DFT results

DFT (r2SCAN) run on In-Zn-O in the amorphous phase (In:Zn at. ratio 5:1), In atom (bonded to 6 O; 2.92 Å from the defect) at interstitial H (charge +1; as a hydroxyl; nearest metals In at 2.6 Å, In at 2.7 Å, In at 2.8 Å, In at 2.9 Å and In at 3.1 Å) (remark: not checked against measurements; a learned potential made the glass; without the cell's charged background, about 0.2 eV higher per unit of positive charge; with the core hole its sign may differ) finished: initial-state In 1s binding-energy shift (relative to its element's mean in the defect-free film) = -0.29 eV, initial-state In 1s binding-energy shift (relative to the same atom without the defect) = 0.07 eV
DFT (r2SCAN) run on amorphous indium gallium zinc oxide with an atomic ratio of In:Ga:Zn = 10:1:1, In atom (bonded to 6 O; 3.01 Å from the defect) at interstitial H (charge -1; as H on metal; nearest metals In at 1.8 Å, In at 2.6 Å, In at 2.9 Å, In at 3.0 Å and In at 3.1 Å) (remark: not checked against measurements; a learned potential made the glass; the structure isn't a minimum in HSE06; usually not the lowest form at this charge; without the cell's charged background, about 0.2 eV higher per unit of positive charge; with the core hole its sign may differ) finished: initial-state In 1s binding-energy shift (relative to its element's mean in the defect-free film) = 0.09 eV, initial-state In 1s binding-energy shift (relative to the same atom without the defect) = 0.36 eV